A surface Al atom (bonded to 3 O, and to O of the adsorbate; 0.1 Å below the adsorbate-free surface's top heavy atom) beside intact adsorbed acetylacetone (enol) on bare amorphous Al2O3 (coverage 0.90 per nm²) was studied in r²SCAN+rVV10 (remark: one small patch, and a learned potential made the glass; at best metastable, as a reacted form is lower), where its d_min(Al–O) equals 1.69 Å, its maximum bond distance r_max(Al–O) equals 1.79 Å and its Al–O bond length to the adsorbate equals 1.75 Å.